[GGA-PBE] wurtzite SZn, neutral vacancy on the Zn sublattice, (0001) biaxial strain ε = -1%, 36-atom cell, Zn-rich limit: formation energy = 4.03 eV
[PBE+D3] BiSbSe2 (P3m1, No. 156), neutral vacancy on the Se sublattice (site 4 of 6), 36-site supercell, all Δμ = 0 relative to the elemental phases (remark: doubtful: it includes the strain energy of another functional's geometry): formation energy = 1.69 eV
[r2SCAN+rVV10] orthorhombic Cl2Pb, neutral vacancy on the Cl sublattice (3-fold site), Cl-rich environment, 24 atoms per supercell (remark: doubtful: it includes the strain energy of another functional's geometry): formation energy = 3.68 eV
[PET-OMat-S (machine-learned potential)] CHfNZr (P3m1, No. 156), neutral vacancy on the N sublattice, 36-site supercell, all Δμ = 0 relative to the elemental phases: formation energy = 2.74 eV
[PBE+D3(BJ)] Ga3InS2Te2 (P3m1, No. 156), neutral vacancy on the Ga sublattice (site 2 of 3), 32-site supercell, all Δμ = 0 relative to the elemental phases: formation energy = 2.20 eV
[MACE-MPA-0+D3(BJ) (machine-learned potential)] Sb2SeTe2 (P1, No. 1), neutral antisite Te on the Sb sublattice (site 1 of 4), 30-site supercell, all Δμ = 0 relative to the elemental phases: formation energy = 0.71 eV
[SevenNet-l3i5+D3(BJ) (machine-learned potential)] AlGaS3 (C2/m, No. 12), neutral Al self-interstitial, 30-site supercell, all Δμ = 0 relative to the elemental phases: formation energy = 0.89 eV
[GGA-PBE] wurtzite AlP (P6_3mc, No. 186), neutral vacancy on the P sublattice, Al-rich environment, 36 atoms per supercell (remark: doubtful: it includes the strain energy of another functional's geometry): formation energy = 2.73 eV
[SCAN] C15 Bi2K, neutral vacancy on the K sublattice, Bi-rich environment, 24 atoms per supercell (remark: doubtful: it includes the strain energy of another functional's geometry): formation energy = 0.72 eV
[GGA-PBE] BaP2Ru2 (I4/mmm, No. 139), neutral interstitial B atom, 25-site supercell, all Δμ = 0 relative to the elemental phases (remark: doubtful: it includes the strain energy of another functional's geometry): formation energy = 1.53 eV
[GGA-PBEsol] MgSSeZn (P3m1, No. 156), neutral vacancy on the Mg sublattice, 36-site supercell, all Δμ = 0 relative to the elemental phases: formation energy = 4.62 eV
[PET-OMat-S (machine-learned potential)] CdP2 (Pna2_1, No. 33), neutral P self-interstitial, Cd-rich environment, 24 atoms per supercell: formation energy = 1.87 eV
[MACE-MPA-0 (machine-learned potential)] Ge3N8Si2Sn (Imm2, No. 44), neutral interstitial Li atom, 28-site supercell, all Δμ = 0 relative to the elemental phases: formation energy = 1.61 eV
[PET-OMat-S (machine-learned potential)] AsIn6P5 (C222, No. 21), neutral vacancy on the P sublattice (site 1 of 3), 24-site supercell, all Δμ = 0 relative to the elemental phases: formation energy = 2.10 eV
[PBEsol+D3(BJ)] hexagonal LiO (P6_3/mmc, No. 194), neutral vacancy on the O sublattice, O-rich environment, 32 atoms per supercell: formation energy = 1.16 eV
[MACE-MPA-0 (machine-learned potential)] CdHgTe2 (R3m, No. 160), neutral antisite Hg on the Te sublattice (next to 1 Cd and 3 Hg), 28-site supercell, all Δμ = 0 relative to the elemental phases: formation energy = 1.56 eV